Formula & Method & Remark & ΔE$_{diss}$(0 K) [eV] \\
\hline
gas-phase release of a singly charged chlorine cation from InCl(OH)⁺ to form In(OH) & ωB97M-V//ωB97X-D3(BJ) & not checked against measurements & 7.09 \\